Compound; Symmetry; System; Functional; Remark; Result
an isolated pair of neutral Na and Mn atoms; -; lowest electronic state found, the interaction energy over the bare nuclei's repulsion; scalar-relativistic r2SCAN; not checked against measurements; "screening function φ(1 Å) 0.0140; screening function φ(1.1 Å) 0.0100; screening function φ(1.2 Å) 0.00720; screening function φ(1.3 Å) 0.00523; screening function φ(1.4 Å) 0.00387; screening function φ(1.5 Å) 0.00288"
the gas-phase ligand exchange Ti(N(CH3)2)4 + AlH(CH3)2 → TiH(N(CH3)2)3 + Al(N(CH3)2)(CH3)2; -; -; ωB97X-D3(BJ); -; "r(Ti–H) for the bond formed in the first product 1.73 Å; MBO of the newly formed Ti–H bond in product 1 0.92; first product's Hirshfeld charge on titanium 0.43 e; length of the new aluminum–nitrogen bond in the second reaction product 1.78 Å; Mayer bond order of the new Al-N bond in the second product 1.14; Hirshfeld atomic charge of Al in the second reaction product 0.57 e"
Ru(0001) surface with a 1/4 ML p(2×2) oxygen adlayer in hcp hollow sites; -; "surface O atom (bonded to 3 Ru, and to W of the adsorbate; level with the adsorbate-free surface's top heavy atom) beside reacted WOCl4 (split into Cl3OW (on O and Ru) and Cl (on Ru)), 0.99 nm⁻² coverage"; RPBE ΔSCF on r2SCAN+rVV10 geometries; "its lab check passed, but had no case like this; other products may be lower"; O 1s XPS peak position on a Fermi-referenced binding-energy scale calibrated with one measured line 530.50 eV
zinc blende BAs; -; Si_{As}, net charge -1 per defect, number density 1 x 10^20/cm^3, scattering by free charge carriers excluded; r2SCAN + T-matrix and Boltzmann transport; this method missed its lab check on dopants that give free carriers; "κ_lat at 300 K with boundary scattering (L = 20 nm) 20.4 W m-1 K-1; κ_lat at 300 K with boundary scattering (L = 100 nm) 63.1 W m-1 K-1; κ_lat at 300 K with boundary scattering (L = 1000 nm) 158 W m-1 K-1"
aqueous [Sc(H3SiO4)(H2O)5]²⁺ ion; -; "octahedral, singlet, ligand bound by 1 O, protonated at O ×3; ligand, in any protonation state: silicate"; B3LYP-D4/C-PCM with no outer waters; -; largest harmonic wavenumber 3824 1/cm
interstitial hydrogen in amorphous indium gallium zinc oxide (In:Ga:Zn = 4:2:3); -; +1 charge, hydroxyl H on an O linked to Zn at 2.02, 2.05 Å and In at 2.30 Å, next O at 1.68 Å from H; r²SCAN; "a learned potential made the glass; this method's wavenumbers just missed their lab check"; "O-H stretching frequency in the harmonic approximation 3158 1/cm; R_O-H 0.993 Å; Bader charge of H 0.61 e"
charge-compensated Al/Si co-doped polar orthorhombic ZrO2 (Pca2_1) with Al on 12.5% and Si on 6.25% of cation sites and vacancies on 3.12% of O sites; -; zero pressure, one Zr26Al4Si2O62 SQS; r²SCAN; "the polar phase is strongly distorted; linear only in small fields"; "average clamped static dielectric constant 28.1; κ along the long axis a (static, fixed strain) 20.5; static dielectric constant along b at fixed strain 28.3; static dielectric constant parallel to the polarization axis c at constant strain 35.4"
gas-phase reaction Al(CH3CH(CH3)O)(CH3)2 + cyclo[CH2SiH2CH2SiH2] → Al(CH2SiH2CH2SiH2CH3)(CH3CH(CH3)O)(CH3); -; "second reactant: a molecular model of a carbosilane ring of two Si; surface modeled: a low-k organosilicate"; ωB97M-V//ωB97X-D3(BJ); "not checked against measurements; the new group bends back onto the metal, which a surface may not allow"; "heat of reaction ΔH at 298 K -116.4 kJ mol⁻¹; Gibbs free energy of reaction at 100 °C and 1 bar -43.6 kJ mol⁻¹; Gibbs free energy of reaction at 200 °C and 1 bar -24.3 kJ mol⁻¹; Gibbs free energy of reaction at 300 °C and 1 bar -5.1 kJ mol⁻¹; Gibbs free energy of reaction at 400 °C and 1 bar 13.9 kJ mol⁻¹"
clean Si(001)-(2×1) surface; -; neutral Sn atom on Si's site, 2.36 nm² surface cell; rev-vdW-DF2//r2SCAN+rVV10; r2SCAN+rVV10 missed its lab check; "layer-9-to-top-layer segregation energy, negative values favour segregation -1.08 eV; ΔE(9→2), negative when favorable -0.34 eV; third-layer segregation energy between the dimer rows, referenced to the ninth layer, negative if favourable -0.33 eV; segregation energy from the ninth to the third atomic layer (under a dimer row), negative if favourable -0.15 eV; segregation energy from the ninth to the fourth atomic layer (between the dimer rows), negative if favourable -0.24 eV; segregation energy from the ninth to the fourth atomic layer (under a dimer row), negative if favourable 0.10 eV"
Cl_O defect in melt-quenched amorphous InGaZnO4 (quench rate: 270 K/ps); -; mean value over the sites; HSE06; "a learned potential made the glass; not checked against measurements; some of its traps are shallow in r2SCAN, and may ionise in a larger cell"; (−1/+1) level's depth below the conduction band minimum -0.40 eV
Mo(HF)(NH)F4 on Mo/N-terminated β-Mo2N(001); -; -; rev-vdW-DF2; "a bond is so stretched that an adsorbate may be little more than its pieces; some starts fell apart, so it may be short-lived"; "Mo–N bond length in the adsorbate 1.99 Å; N–H bond length in the adsorbate 1.03 Å"
Cu; Fm-3m; bismuth on a copper site at a coherent twin boundary (CTB) on (111); r²SCAN; not checked against measurements; ΔE_seg (site adjacent to the fault plane, nearest position, negative = segregation favored) -0.073 eV
one Mg atom replacing one Si atom 4.5 Å under the Si-terminated (111) face of CoSi2; -; -; r2SCAN+rVV10 on rescaled rev-vdW-DF2 geometries; "the same calculation in rev-vdW-DF2 missed its lab check on pure metals; the thin clean slab is slightly more stable with its upper planes slid"; "E_sub (Mg replacing Si, solid Mg and Si as references) 1.53 eV; energy change on moving the impurity to this site from an equivalent site 6.1 Å below the surface 0.02 eV"
S substituting for Ru at the Σ3 (112)[1-10] symmetric tilt grain boundary in CsCl-type RuAl; -; 4.59 solute atoms per nm²; LAK + Landauer transport; "the same calculation in r2SCAN missed its lab check on pure metals' clean boundaries; the solute changed the boundary's structure; may not be converged"; "change in specific resistance relative to the clean grain boundary 1.58 fΩ m²; areal resistance 2.27 fΩ m²; mean electron reflectance 75.6 %; Landauer conductance per unit cross-sectional area 0.3327 ×10¹⁵ S/m²"
binding of the C2F3O2⁻ anion to [Co(H2O)6]²⁺ yielding [Co(C2F3O2)(H2O)5]⁺ + H2O in water; -; ligand, in any protonation state: trifluoroacetate; PBE0-D3(BJ)/SMD//B3LYP-D4 with 12 explicit outer waters; "the same calculation in ωB97M-V/SMD missed its lab check; the method's mean absolute error on like measurements is 2.2 log units"; log10 K_assoc at T = 25 °C 1.8
Al(CH3CH(CH2)CH3)I2 adsorbed on Al-terminated Al3Ti(110); -; -; r2SCAN+rVV10//rev-vdW-DF2; "the same calculation in rev-vdW-DF2 missed its lab check; an adsorbate has partly split; some starts fell apart, so it may be short-lived"; "adsorption energy E_ads (negative = bound) -2.20 eV; E_f (vs. Al(s), CH4(g), HI(g), H2(g)) -1.36 eV"
an isolated pair of neutral Ta and Pt atoms; -; lowest electronic state found, positive if the Pt end is positive; scalar-relativistic r2SCAN; -; "dipole moment μ at an interatomic distance of 1.6 Å -0.21 D; dipole moment μ at an interatomic distance of 1.8 Å -0.79 D; dipole moment μ at an interatomic distance of 2 Å -1.41 D"
an isolated pair of neutral Y and I atoms; -; lowest electronic state found; scalar-relativistic r2SCAN; -; "highest occupied molecular orbital (HOMO) energy at r = 0.35 Å -4.54 eV; highest occupied molecular orbital (HOMO) energy at r = 0.4 Å -3.98 eV; highest occupied molecular orbital (HOMO) energy at r = 0.45 Å -4.03 eV; highest occupied molecular orbital (HOMO) energy at r = 0.5 Å -4.54 eV; highest occupied molecular orbital (HOMO) energy at r = 0.6 Å -4.51 eV; highest occupied molecular orbital (HOMO) energy at r = 0.7 Å -3.85 eV"
Ga1 N1; P63mc; slip by 1/3[1-100] on the (0001) plane, glide set, n-type, free carriers 10×10²⁰ /cm³; HSE06 on r2SCAN geometries; not checked against measurements; "unstable stacking energy, atoms relaxed only perpendicular to the fault plane 1905 mJ/m²; generalised stacking fault energy at complete slip, with relaxation restricted to the normal direction 52.3 mJ/m²"
the reaction SiH3OC(CH3)(CHC(CH3)(O))* → acac* + SiH3* on Mo(110); -; acac: acetylacetonate; harmonic transition-state theory on RPBE//rev-vdW-DF2; it probably has a faster way to split; "common logarithm of the rate constant of the back reaction in s⁻¹ per site, at 300 °C and unit coverages 3.8; log10 of the reactive sticking probability at 300 °C 0.0"
Lu-doped, O-deficient tetragonal ZrO2 (P42/nmc) with Lu on 18.8% of cation sites and compensating vacancies on 4.69% of O sites; -; zero pressure, one Zr26Lu6O61 SQS; LDA; "the same calculation in r2SCAN+rVV10 missed its lab check; nearer to cubic than to tetragonal"; "average clamped static dielectric constant 29.5; lowest principal static dielectric constant at constant strain 27.3; intermediate principal clamped static permittivity ε^S 29.2; largest eigenvalue of the static dielectric tensor at fixed strain 31.9"
diamond cubic Si; -; (C_{Si} + Cu_{i}) complex, total magnetization (μB): 0 for q = +1, 1 for q = 0; DD-r2SCAN; "one charge is never the lowest (negative U); the pair isn't bound at some charges"; "ΔQ (+1/0) 0.50 amu^½ Å; largest atom displacement on changing charge state, +1/0 0.04 Å"
otherwise H-covered Si(001) with a (2×1) reconstruction; -; reaction Si3H8(g) → SiH(SiH3)2* + H* (dissociative adsorption) at the two atoms of one dimer (bare Ge and bare Ge), 2.36 nm² surface cell; ωB97M-V//r2SCAN+rVV10; r2SCAN+rVV10 missed its lab check on barriers; "activation energy from the adsorbed state 0.66 eV; transition state energy with respect to the isolated reactants 0.00 eV; energy barrier of the reverse step 2.30 eV; overall barrier height, largest energy difference between any state and a later, higher one 0.66 eV"
NH3 on clean GaSb(110); -; undissociated, 0.63 molecules/nm²; r2SCAN+rVV10; -; "Bader charge on the adsorbate (net, positive for electron loss) 0.09 e; vacuum level shift upon adsorption -0.41 eV"
hydroxylated anatase TiO2(001) at a terminal OH coverage of 4.7 nm⁻²; -; "C atom (in C9H21O6Ti; bonded to 3 H and C; one of 6 alike) of the adsorbed product of the step O-Ti(OiPr)3* + O3 → O-Ti(OiPr)2(OCMe2-OOOH)* (earlier: Ti(OiPr)4 binds at O-H and loses OiPr as iPrOH), 0.78 nm⁻² coverage"; PBEsol ΔSCF on r2SCAN+rVV10 geometries; "its lab check passed, but had no case like this; the real surface's full reconstruction is left out; the product may have lower forms"; C 1s core-level binding energy (CLBE, from the surface's pre-adsorption vacuum level, aligned to one measured peak) 289.96 eV
H-free a-SiO_xC_y with 9 at.% C (cell composition Si42C10O64); -; reaction Si-O + NH3 → Si-NH2 + H-O of one molecule with one Si-O bond, attack on Si bonded to 3 O and 1 C, cleaving one typical 1.66 Å bond to O that bridges 2 Si at 129°; PBE0-D3(BJ) on r2SCAN+rVV10 geometries; "the same calculation in r2SCAN+rVV10 missed its lab check on reaction energies; the glass is a bond-switching model"; energy of reaction from the separated gas molecule and glass, negative when energetically favored 0.86 eV
La-doped wurtzite AlN with La on 16.7% of cation sites, confined to alternate (0001) planes; -; zero stress, Al40La8N48 supercell, homogeneous polarization switching via the layered hexagonal phase; HSE06 on r2SCAN+rVV10 geometries; not checked against measurements; ferroelectric switching barrier 298.8 meV per formula unit
the gas-phase abstraction Pt(CH3)2(cod) + CH3 → Pt(CH2)(CH3)(cod) + CH4; -; cod: 1,5-cyclooctadiene; PBE0-D3(BJ)//ωB97X-D3(BJ); the same calculation in ωB97M-V missed its lab check on transition metals' reaction enthalpies; heat of reaction ΔH at 298 K -35.9 kJ mol⁻¹
rearranged form of bare monoclinic HfO2(001); -; recoil ejection of Hf from the surface, kick along the outward normal to the Hf atom, which has 5 Hf-O bonds to the surface and lies 0.92 Å below the highest atom, 1.06 nm² cell at 0 K; r2SCAN molecular dynamics; "not checked against measurements; may be off, as the trajectory didn't conserve energy well; it probably has to squeeze past another atom; from the kinematics of one elastic head-on hit from behind, so not a sputtering threshold"; "min. He ion impact energy for threshold recoil 168 eV; min. Ne ion impact energy for threshold recoil 39.4 eV; min. Ar ion impact energy for threshold recoil 24.1 eV; min. Kr ion impact energy for threshold recoil 16.6 eV; min. Xe ion impact energy for threshold recoil 14.7 eV; minimum incident electron energy to transfer the threshold recoil energy 696 keV"
the gas-phase dissociative ionization e⁻ + BH(NEtMe) → B(NEtMe) + H⁺ + 2 e⁻; -; -; PBE0-D3(BJ)//ωB97X-D3(BJ); not checked against measurements; thermochemical reaction threshold ΔE(0 K) 16.76 eV
Cu2O(100) model of the Cu native oxide, with 5.6 bridging OH sites per nm²; -; reaction O-H* + Ru(EtCp)(dmpd) → O-Ru(dmpd)* + EtCpH (Ru(EtCp)(dmpd) = (2,4-dimethylpentadienyl)(ethylcyclopentadienyl)ruthenium), 1.43 nm² supercell; HSE06-D3(BJ)//r2SCAN+rVV10; not checked against measurements; "ΔE, separated reactants → adsorbed products 0.41 eV; energy of the separated products relative to the separated reactants 1.56 eV; ΔE, separated reactants → separated products, annealed surface 1.26 eV; desorption energy of the gaseous by-product 1.15 eV"
the reaction Ta(NH2)Cl4* → Ta(NH2)Cl3* + Cl* on N-terminated ε-TaN(10-11); -; -; harmonic transition-state theory on RPBE//rev-vdW-DF2; -; common logarithm of the rate constant of the back reaction in s⁻¹ per site, at 300 °C and unit coverages -1.5